DFT results

| Formula | Method | Result |
|---|---|---|
| gallium nitride/Ga<sub>0.125</sub>Al<sub>0.875</sub>N (substrate: Al<sub>0.625</sub>Ga<sub>0.375</sub>N(0001)) | HSE06 + SOC | conduction-band edge of the second layer above that of the first layer 1.16 eV; computed energy gap of the first layer 3.29 eV; computed energy gap of the second layer 5.13 eV |
| In<sub>0.625</sub>Ga<sub>0.375</sub>As<sub>0.9375</sub>P<sub>0.0625</sub>/Al<sub>0.5625</sub>In<sub>0.4375</sub>As (substrate: InP(001)) | HSE06 + SOC | conduction-band edge of the second layer above that of the first layer 0.651 eV; valence-band edge of the first layer above that of the second layer 0.282 eV; computed energy gap of the first layer 0.595 eV; computed energy gap of the second layer 1.53 eV |